DFT results

Compound & Symmetry & Case & Functional & Remark & Result \\
\hline
Cd$_{4}$TeSe$_{3}$ & Pmm2, orthorhombic & Cd vacancy defect, site 1a at 0 0 0, in the growth that favours it most & r²SCAN+rVV10 with HSE06 band edges & further charges may be stable & midgap formation energy 1.64 eV \\
PaCl$_{3}$ & Cmcm, orthorhombic & - & r²SCAN+rVV10 & - & calculated energy band gap of an isolated layer 0.56 eV; calculated minimum direct band gap of the monolayer 0.57 eV; calculated E$_{g}$ (monolayer, with SOC) 0.46 eV \\
CdS(11$\bar{2}$0) surface & R3m, rhombohedral & CdS-terminated, with CdS beneath & r²SCAN+rVV10 & - & calculated surface electronic gap 1.57 eV \\
CaGeSiO5 & C2/c & Si vacancy, in the growth that favours it most & r²SCAN with HSE06 band edges & - & energy of formation for net charge -2 with the electron chemical potential at the VBM 11.00 eV; energy of formation for net charge -3 with the electron chemical potential at the VBM 14.08 eV; energy of formation for net charge -4 with the electron chemical potential at the VBM 17.63 eV \\